Simulation summary

According to r2SCAN+rVV10, CoGaS$_3$ (R3m) has a volume of 17.7 Å³/atom.

At the r2SCAN+rVV10 level, GaSb$_2$ (R3m) shows a volume of 29.4 Å³/atom.